Simulation summary

- NaBaLaBr6 (sodium barium lanthanum bromide) (space group P3, no. 143): MACE-MPA-0 (machine-learned potential) (remark: without LO-TO splitting) highest Γ-point phonon frequency 139 cm-1